Calculated properties

Formula; System; Method; Remark; Result
amorphous oxide with a metal composition of In:Ga:Zn = 3:1:1; O atom (bonded to 2 In and 2 Zn at 1.88 to 2.22 Å), defect-free, quenched sample 7; LAK on r2SCAN geometries; "such values missed their lab check; a learned potential made the glass; the sign means little, as η is near 1"; ¹⁷O quadrupolar coupling constant C_Q 2.75 MHz
amorphous oxide with a metal composition of In:Ga:Zn = 10:1:1; "O atom (bonded to 3 In and 1 Ga; 3.50 Å from the defect) at an O vacancy holding two H (charge 0; as two H on metals; the missing O was bonded to 2 Ga and 1 Zn; nearest metals Ga at 1.6 Å, Ga at 2.1 Å, Zn at 2.1 Å, Ga at 3.2 Å and In at 3.5 Å)"; r2SCAN; "such values missed their lab check; a learned potential made the glass; includes a lasting rearrangement of the glass"; "¹⁷O quadrupolar coupling constant C_Q -2.70 MHz; quadrupolar asymmetry parameter ηQ 0.14"
amorphous ternary oxide containing indium and zinc in a mole ratio of 1 to 1; "O atom (bonded to 3 In and 1 Zn; 2.93 Å from the defect) at interstitial H (charge -1; as H on metal; nearest metals Zn at 1.6 Å, In at 1.9 Å, Zn at 2.2 Å, In at 3.2 Å and In at 3.2 Å)"; HSE06 on r2SCAN geometries; "such values missed their lab check; a learned potential made the glass; usually not the lowest form at this charge"; ¹⁷O quadrupolar coupling constant C_Q 2.48 MHz
amorphous ternary oxide containing indium and gallium in a mole ratio of 1 to 2; "O atom (bonded to 3 Ga; 2.28 Å from the defect) at interstitial H (charge -1; as H on metal; nearest metals In at 1.8 Å, In at 1.9 Å, Ga at 2.6 Å, Ga at 3.0 Å and Ga at 3.1 Å)"; r2SCAN; "such values missed their lab check; a learned potential made the glass; usually not the lowest form at this charge; includes a lasting rearrangement of the glass"; "¹⁷O quadrupolar coupling constant C_Q 6.74 MHz; quadrupolar asymmetry parameter ηQ 0.25"
amorphous ternary oxide containing gallium and zinc in a mole ratio of 1 to 5; "O atom (bonded to 1 Ga and 3 Zn; 3.53 Å from the defect) at interstitial H (charge -1; as a hydroxyl; nearest metals Zn at 2.3 Å, Zn at 2.3 Å, Zn at 2.4 Å, Zn at 2.6 Å and Zn at 2.9 Å)"; HSE06 on r2SCAN geometries; "such values missed their lab check; a learned potential made the glass; it may ionize in a larger cell; metals trap two of the electrons, and in HSE06 such forms are almost never as stable as charge +1; includes a lasting rearrangement of the glass"; ¹⁷O quadrupolar coupling constant C_Q -1.39 MHz
amorphous ternary oxide containing indium and gallium in a mole ratio of 2 to 1; "O atom (bonded to 2 In and 1 Ga; 3.44 Å from the defect) at interstitial H (charge -1; as H on metal; nearest metals In at 1.9 Å, In at 1.9 Å, Ga at 2.3 Å, In at 3.2 Å and Ga at 3.3 Å)"; HSE06 on r2SCAN geometries; "such values missed their lab check; a learned potential made the glass; usually not the lowest form at this charge"; ¹⁷O quadrupolar coupling constant C_Q 4.86 MHz
amorphous oxide with a metal composition of In:Ga:Zn = 1:3:6; "O atom (bonded to 2 Ga and 1 Zn; 3.81 Å from the defect) at an O vacancy (charge +2; the missing O was bonded to 4 Zn; nearest metals Zn at 2.4 Å, Zn at 2.8 Å, Zn at 3.0 Å, Zn at 3.1 Å and Ga at 3.6 Å)"; HSE06 on r2SCAN geometries; "such values missed their lab check; a learned potential made the glass; includes a lasting rearrangement of the glass"; ¹⁷O quadrupolar coupling constant C_Q 5.38 MHz
amorphous In-Zn oxide (In:Zn = 2:1); "O atom (bonded to 4 In; 3.10 Å from the defect) at an O vacancy holding one H (charge +1; as H on metal; the missing O was bonded to 4 In; nearest metals In at 1.9 Å, In at 2.1 Å, In at 2.4 Å, In at 2.6 Å and In at 3.3 Å)"; HSE06 on r2SCAN geometries; "such values missed their lab check; a learned potential made the glass"; ¹⁷O quadrupolar coupling constant C_Q 2.30 MHz
amorphous ternary oxide containing gallium and zinc in a mole ratio of 1 to 2; O atom (bonded to 1 Ga and 2 Zn at 1.83 to 1.94 Å), defect-free, quenched sample 6; LAK on r2SCAN geometries; "such values missed their lab check; a learned potential made the glass"; ¹⁷O quadrupolar coupling constant C_Q 4.28 MHz
amorphous oxide with a metal composition of In:Ga:Zn = 2:3:1; O atom (bonded to 2 In and 1 Ga at 1.85 to 2.12 Å), defect-free, quenched sample 4; r2SCAN with semicore states; "such values missed their lab check; a learned potential made the glass"; ¹⁷O quadrupolar coupling constant C_Q 4.50 MHz
amorphous ternary oxide containing gallium and zinc in a mole ratio of 2 to 1; "O atom (of a hydroxyl; neighbours Ga at 1.92 Å (which has 4 O), Zn at 2.04 Å (4 O), Zn at 2.43 Å (5 O); H at 0.992 Å; 0.99 Å from the defect) at interstitial H (charge -1; as a hydroxyl; nearest metals Zn at 2.3 Å, Ga at 2.4 Å, Ga at 2.5 Å, Ga at 2.7 Å and Ga at 2.8 Å)"; r2SCAN; "such values missed their lab check; a learned potential made the glass; metals trap two of the electrons; includes a lasting rearrangement of the glass"; "¹⁷O quadrupolar coupling constant C_Q 5.90 MHz; quadrupolar asymmetry parameter ηQ 0.42"
amorphous oxide with a metal composition of In:Ga:Zn = 1:4:1; "O atom (bonded to 2 In and 1 Ga; to 3 In and 1 Ga without the defect; 2.58 Å from the defect) at interstitial H (charge -1; as a hydroxyl; nearest metals Ga at 2.5 Å, Zn at 2.7 Å, In at 2.7 Å, Ga at 3.0 Å and In at 3.0 Å)"; HSE06 on r2SCAN geometries; "such values missed their lab check; a learned potential made the glass; it may ionize in a larger cell; metals trap two of the electrons, and in HSE06 such forms are almost never as stable as charge +1; includes a lasting rearrangement of the glass"; ¹⁷O quadrupolar coupling constant C_Q 4.17 MHz